Simulation summary

| Crystal | Symmetry | Case | Theory | Remark | Result |
|---|---|---|---|---|---|
| an extra S atom in amorphous Ta36Si14N50 | - | mean over cells, most stable site half filled in equilibrium with ideal triplet S2 gas | RPBE on rescaled r²SCAN geometries | not checked against measurements; a most stable site has a host atom moved to another place, and a lower one may have been missed; a cell of the glass isn't fully settled; a learned potential made the glass | log₁₀[p_gas(25 °C)/bar] -33.6; log₁₀[p_gas(100 °C)/bar] -24.8; log₁₀[p_gas(400 °C)/bar] -9.3 |
| diamond-cubic germanium | - | Bi(Ge)–S(Ge) complex, at the measured lattice, charge 0, spin 1/2, about Cs symmetry, nucleus: Ge with 3 Ge at 2.44 to 2.47 Å and 1 S at 2.67 Å, with the most spin | r²SCAN on HSE06 geometries | this charge is never the stable one; sensitive to the k-mesh | N↑ − N↓ in the atom's Voronoi cell 0.346 electrons |
| non-crystalline In-Zn oxide of metal composition In:Zn = 2:1 | - | O atom (bonded to 2 In and 2 Zn at 1.89 to 2.18 Å), defect-free, quenched sample 5 | r2SCAN meta-GGA | such values missed their lab check; a learned potential made the glass; the sign means little, as η is near 1 | ¹⁷O quadrupolar coupling constant C_Q 1.80 MHz; asymmetry parameter η of the electric field gradient tensor 0.96 |
| tungsten disulphide (WS₂) | P6₃/mmc | 2H polytype, in tension along [10-10], other stresses relaxed | optB88-vdW | - | tensile Cauchy stress σ at a strain of 1% 2.13 GPa; tensile Cauchy stress σ at a strain of 2.5% 5.09 GPa; tensile Cauchy stress σ at a strain of 5% 9.47 GPa; tensile Cauchy stress σ at a strain of 7.5% 13.2 GPa; tensile Cauchy stress σ at a strain of 10% 16.4 GPa; tensile Cauchy stress σ at a strain of 12.5% 19.1 GPa |
| aluminum (Al) | Fm-3m | randomly distributed substitutional Cu on Al sites, 25.0 per 100 lattice sites, atoms at rest, averaged over directions | r²SCAN + Kubo-Greenwood on PBEsol geometries | - | ρ_0 15.6 micro-ohm cm; residual electrical resistivity normalized by defect concentration 0.62 μΩ cm per % of sites |
| AlN₂Ti | I4₁/amd | bound He–vacancy pair, with the vacancy on the N site,, He next to 2 Ti and 1 Al and 3 N, including the vacancy's formation, He taken from He gas, removed N referred to the pure element | r2SCAN meta-GGA | not checked against measurements | energy of solution ΔE_sol (ZPE not included) 7.92 eV; solution energy E_sol including zero-point energy 8.04 eV |
| amorphous In-Ga oxide (In:Ga = 1:5) | - | O atom (neighbours Ga at 1.85 Å (which has 4 O), Ga at 1.85 Å (4 O), Ga at 1.97 Å (5 O); 2.5 Å from the defect) at an O vacancy (charge 0; the missing O was bonded to 3 Ga; nearest metals Ga at 1.5 Å, Ga at 2.0 Å, Ga at 2.1 Å, In at 3.5 Å and Ga at 3.7 Å), 1 eV broadening, energy scale calibrated to ZnO's measured peak | LAK with a full core hole on r²SCAN geometries | not checked against measurements; a learned potential made the glass | O K-edge absorption cross section at the 1st of 4 peaks 1.06 Mb; O K-edge absorption cross section at the 2nd of 4 peaks 0.74 Mb; absolute height of the 3rd of 4 oxygen K-edge absorption peaks 0.70 Mb; O K-edge XAS intensity at the top of peak 4 of 4 (as a cross section) 0.78 Mb |
| Cu | Fm-3m | cleavage through a sheet of Al on Cu sites in the (111) plane, 18.09 Al per nm² or 1 per primitive cell of the plane, neutral cell, cut between atomic planes 2.06 Å apart | r2SCAN meta-GGA | - | rigid decohesion energy at an opening of 0.25 Å 0.266 J/m2; rigid decohesion energy at an opening of 0.45 Å 0.664 J/m2; rigid decohesion energy at an opening of 0.65 Å 1.066 J/m2; rigid decohesion energy at an opening of 0.9 Å 1.478 J/m2; rigid decohesion energy at an opening of 1.4 Å 1.976 J/m2; rigid decohesion energy at an opening of 2.2 Å 2.306 J/m2 |
| atomic H on Cp-precovered Ru(10-15) (1.8 Cp/nm²) | - | 1.69 nm² cell | r²SCAN+rVV10//rev-vdW-DF2 | the same calculation in rev-vdW-DF2 missed its lab check on clean surfaces; the clean surface's cell may differ in width | adsorption energy relative to that on the clean surface (positive = destabilized) 0.00 eV |
| amorphous In-Ga-Zn oxide (In:Ga:Zn = 4:1:1) | - | O atom (neighbours In at 2.17 Å (which has 6 O), In at 2.19 Å (6 O), In at 2.35 Å (6 O), In at 2.40 Å (5 O); 3.86 Å from the defect) at an O vacancy (charge 0; the missing O was bonded to 4 In; nearest metals In at 1.8 Å, In at 2.0 Å, In at 2.4 Å, In at 2.7 Å and In at 3.6 Å) | r2SCAN meta-GGA | not checked against measurements; a learned potential made the glass; it may ionize in a larger cell; with the core hole its sign may differ | O 1s XPS binding energy shift (initial-state approximation) referenced to the mean of all O sites in the defect-free film -0.01 eV; defect-induced initial-state shift in the O 1s binding energy of the same atom 0.42 eV |
| SiH₂Cl₂ on the Si-terminated PtSi(011) surface (axes b < a < c) with a precoverage of 15.8 Si per nm² | - | 1.58 nm² cell | r²SCAN+rVV10//rev-vdW-DF2 | the same calculation in rev-vdW-DF2 missed its lab check on clean surfaces; the search may have missed a lower arrangement of the layer | chemisorption or physisorption energy (negative if bound) -0.43 eV; adsorption energy relative to that on the clean surface (positive = destabilized) -0.03 eV |
| bare TiN(100) | - | ordered monolayer of the phosphonic acid C18H39O3P (R-PO(OH)2 → RPO3H* + ½ H2, R = octadecyl), 3.2 molecules per nm², 2 per cell | optB88-vdW on rev-vdW-DF2 geometries | this kind of calculation missed its lab check; such changes were mostly too negative; noisy by about 0.05 eV | work function shift ΔΦ on coating 0.36 eV |
| bare m-HfO₂(001) surface | - | surface O atom (bonded to 2 Hf, and to Al of the adsorbate; 0.1 Å above the adsorbate-free surface's top heavy atom; O-Hf 2.03 to 2.19 Å, O-adsorbate Al 1.83 Å) beside reacted AlEt3 (split into C4H10Al (on Hf and O) and C2H5 (on Hf)), coverage 0.95 per nm² | HSE06 ΔSCF on r²SCAN+rVV10 geometries | its lab check passed, but had no case like this; the surface is metastable, as it has a lower form; other products may be lower | E_B(O 1s) (adsorbate-free surface E_vac = 0, calibrated to one experimental line) 535.93 eV; O 1s core-level shift with respect to the substrate line -0.11 eV |
| interstitial hydrogen in amorphous indium gallium zinc oxide (In:Ga:Zn = 5:1:6) | - | 162-atom sample no. 7 | HSE06 + transition-state theory with r²SCAN prefactors | a learned potential made the glass; the activation energy is too high, to judge by measurements | log10 of the effective defect diffusivity in cm²/s at 200 °C, Fermi level at the conduction band minimum, including trapping at charge -1 -13.1 |
| RhSi | Pnma | He trapped at a vacancy of Rh | r²SCAN+rVV10 on rescaled r²SCAN geometries | not checked against measurements | log10 of the vacancy concentration per host atom required to trap 50% of the He at 100 °C -31.1; log10 of the vacancy concentration per host atom required to trap 50% of the He at 400 °C -17.5; log10 of the vacancy concentration per host atom required to trap 50% of the He at 800 °C -11.2 |
| interstitial H near the interface of HfSiO4 on Si(001) | - | 0.2 Å into the amorphous HfSiO4 from interface 2, the lower (001) face of Si against HfSiO4, bonded to 1 O at charge +1, bonded to 1 Si at charge -1 | HISS | one site in one model; its depth differs with its charge; the same calculation in HSE06 missed its lab check | thermodynamic transition level ε(+1/0) relative to the Si valence band maximum 0.72 eV |
| α-cristobalite SiO2(101) with 4.9 single silanols per nm² | - | band of the Si-O stretch of OH bonded to Si (the higher in wavenumber of 2 such; one mode per cell) at the reacting site before the step Al-O-H* + Hf(NMe2)4 → Al-O-Hf(NMe2)3* + HNMe2 (earlier: AlMe3 monomer binds at O-H and loses Me as CH4, then H2O replaces the grafted group's Me with OH, releasing CH4 (twice)), 1.6 nm² cell | r²SCAN+rVV10 | not checked against measurements | per-cell infrared absorption intensity for light polarized normal to the surface 95 km/mol |
| reaction Ir(MeCp)(cod)* → Ir(cyclo[C(CH2)CHCHCHCH])(cod)* + H* on Ir(211) precovered with 7.7 O per nm² | - | 1.82 nm² cell, cod: 1,5-cyclooctadiene | harmonic transition-state theory on optB88-vdW//rev-vdW-DF2 | the same calculation in rev-vdW-DF2 missed its lab check on clean surfaces' barriers; an adsorbed state may be short-lived; may be too fast, as any rise to the separated fragments isn't counted | log10(k_1/s⁻¹), forward step, T = 200 °C -2.5; log10(k_1/s⁻¹), forward step, T = 300 °C -0.2; log10(k_1/s⁻¹), forward step, T = 400 °C 1.4 |
| WOF₄* → WF₄* + O* step on Si-terminated t-WSi₂(112) at a N(CH₃)₂ precoverage of 3.2 nm⁻² | - | 1.24 nm² cell | harmonic transition-state theory on rev-vdW-DF2 | this method missed its lab check on clean surfaces' barriers; the barrier may be too high, as the path starts above the reactants' lowest state; the surface itself rearranges; a lower path, on which other bonds change too, may exist; any barrier to entering the layer is left out; only an estimate, as no saddle converged; may be too fast, as any rise to the separated fragments isn't counted; further bonds break past the saddle | log10 of the reactive sticking probability at 300 °C, assuming no blocking by the layer -6.6 |
| non-crystalline In-Ga oxide of metal composition In:Ga = 1:2 | - | O atom (bonded to 1 In and 2 Ga; 3.76 Å from the defect) at an O vacancy holding two H (charge +2; as one H on metal and a hydroxyl; the missing O was bonded to 2 In and 1 Ga; nearest metals Ga at 1.9 Å, In at 2.7 Å, Ga at 3.0 Å, Ga at 3.2 Å and In at 3.4 Å) | r2SCAN meta-GGA | not checked against measurements; a learned potential made the glass; without the cell's charged background, about 0.2 eV higher per unit of positive charge; with the core hole its sign may differ | O 1s XPS binding energy shift (initial-state approximation) referenced to the mean of all O sites in the defect-free film 0.49 eV; defect-induced initial-state shift in the O 1s binding energy of the same atom 0.37 eV |
| amorphous InGaZnO4 with 6.9 OH per nm² | - | surface O atom (bonded to Ga and Zn, and to Sn of the adsorbate; 0.7 Å below the adsorbate-free surface's top heavy atom) beside the adsorbed product of the step O-Sn(NMe2)3* + H2O → O-Sn(NMe2)2(OH)* + HNMe2 (earlier: Sn(NMe2)4 binds at O-H and loses NMe2 as HNMe2), coverage 0.86 per nm² | r²SCAN+rVV10 | one small patch, and a learned potential made the glass; the surface is metastable, as it has a lower form; the product may have lower forms | bond length d(O-Ga) 1.84 Å; bond length d(O-Zn) 1.88 Å; O–Sn bond length to the adsorbate 2.16 Å |
| a shorted capacitor of wurtzite Al0.67Sc0.33N (0001) between Ti-ended TiN(111) electrodes | - | 8 cation planes thick, ordered alloy with zigzag chains of the rarer cation, rock-salt TiN strained to fit the film, abrupt single-domain model, with W in place of the metal of the electrode's first plane at its top interface, polarized away from the top interface | RPBE on r²SCAN+rVV10 geometries | not checked against measurements; the electrode is strained by up to 5.6%; an electrode reconstructed | modification-induced shift of the top electron barrier height relative to the unmodified interface -0.02 eV |
| reaction [CrO₂(OH)₂] + H₃PO₄ ⇌ [CrO₃(H₃PO₄)] + H₂O in aqueous solution | - | ligand, in any protonation state: phosphate | ωB97M-V/SMD//B3LYP-D4 with no outer waters | not checked against measurements, and ωB97M-V/SMD's mean absolute error on binding constants is 9.3 log units | decadic logarithm of K_eq at 25 °C -1.3; standard reaction free energy ΔG° at 25 °C 7.1 kJ/mol |
| Pt(111)/w-Al₀.₆₇Sc₀.₃₃N(0001)/Pt(111) capacitor in short circuit | - | 8 cation planes thick, ordered alloy with zigzag chains of the rarer cation, fcc Pt strained to fit the film, abrupt single-domain model, with Ta in place of the metal of the electrode's first plane at its top interface, polarized away from the top interface | LDA on r²SCAN+rVV10 geometries | not checked against measurements; an electrode reconstructed | modification-induced shift of the top electron barrier height relative to the unmodified interface -0.96 eV |
| β-phase Ga₂O₃ (010) facet with a hydroxyl layer of 5.8 terminally bound and 5.8 bridge-bonded OH per nm² | - | Cl atom (in Cl3Zr; bonded to Zr; accepting an H bond from O) of the adsorbed product of the step O-H* + ZrCl4 → O-ZrCl3* + HCl, coverage 0.73 per nm² | PBEsol ΔSCF on r²SCAN+rVV10 geometries | not checked against measurements; the product may have lower forms | ΔBE(Cl 2p3/2) vs. Cl bonded to Zr in ZrCl₄(g) -2.17 eV |
| surface step SiH₄* + I* → SiH₃* + HI* on the Si-terminated TaSi₂(10-12) surface carrying 6.5 preadsorbed I per nm² | - | 1.53 nm² cell | RPBE//rev-vdW-DF2 | not checked against measurements; the surface itself rearranges; an adsorbed state may be short-lived; the layer rearranges into a higher form than its reference, and a lower one may exist; the search may have missed a lower arrangement of the layer | reaction energy at infinite separation of the adsorbed species 0.52 eV |
| amorphous Ga-Zn oxide (Ga:Zn = 1:2) | - | O atom (bonded to 1 Ga and 3 Zn; 3.04 Å from the defect) at interstitial H (charge -1; as H on metal; nearest metals Zn at 1.7 Å, Zn at 1.8 Å, Zn at 2.7 Å, Zn at 3.0 Å and Zn at 3.3 Å) | LAK on r²SCAN geometries | such values missed their lab check; a learned potential made the glass; usually not the lowest form at this charge; includes a lasting rearrangement of the glass; the sign means little, as η is near 1 | ¹⁷O quadrupolar coupling constant C_Q 3.16 MHz |
| isolated Zr adatom on an unsupported hBN monolayer | - | - | dielectric-dependent range-separated hybrid r²SCAN | the electrons may not be bound; the conduction band edge is a weakly bound state; such values missed their lab check | (-/0) thermodynamic transition level below the conduction band edge 0.79 eV |
| SiH₃Cl* → SiH₂Cl* + H* on Si-terminated NbSi₂(10-12) with 13.7 Si/nm² preadsorbed | - | 1.53 nm² cell | rev-vdW-DF2 | this method missed its lab check on clean surfaces' barriers; the layer has a lower arrangement that the search missed | E_a from the adsorbed reactant 0.50 eV; apparent activation energy relative to the gas-phase reactant 0.11 eV |
| hydroxylated wurtzite ZnO(0001) (5.6 bridging OH/nm²) | - | surface Zn atom (bonded to 4 O; 1.3 Å below the adsorbate-free surface's top heavy atom; one of 4 alike) beside intact adsorbed C2H4, coverage 0.92 per nm² | r²SCAN on r²SCAN+rVV10 geometries | the slab has an unscreened polarization field; a bond of the surface opens | Q_Bader of Zn (ground state) 1.29 e; Bader atomic charge q(Zn) in the core-hole final state, hole charge counted 1.87 e; initial-state Zn 2p3/2 CLS range over like atoms (max − min) 0.27 eV |
| bare InP(110) | - | etch step *InBr + Br2(g) → *InBr-Br + Br (on 1 P), where Br is shared with In (Br2 splitting its Br-Br bond; once the site has reacted with 1 Br2), 1.47 nm² cell | r²SCAN+rVV10 | not checked against measurements | adsorption energy of the unreacted molecule (negative = exothermic) -1.04 eV; reaction energy with the separated reactants as the zero of energy -1.92 eV |
| amorphous Hf0.5Zr0.5O2 on amorphous SiO2 | - | Si atom (bonded to 1 H at 1.43 Å and 3 O at 1.60 to 1.64 Å; bonded to the added H; 3.0 Å into the amorphous SiO2 from the interface) at interstitial H (charge -1; 2.5 Å into the amorphous SiO2 from the interface) in a stack | r²SCAN ΔSCF on HSE06 geometries | atoms' shifts narrowly missed their lab check; one small model of the interface; the frozen core made Si's shifts 12% too large in test molecules; not converged with the cell's size | E_B(Si 2p, with defect) − E_B(Si 2p, same atom without defect) -0.98 eV |